a shorted capacitor of tetragonal (P4mm) PbZr0.5Ti0.5O3 (001) between Rh-ended RhAl(001) electrodes (17 cation planes thick, ending in PbO, ordered alloy, CsCl-type RhAl strained to fit the film, abrupt single-domain model) was studied in RPBE on r²SCAN+rVV10 geometries (remark: not checked against measurements; the electrode is strained by up to 5.2%), where its electric field in the film perpendicular to the interfaces (positive in the polarisation direction) equals -1.4 MV/cm.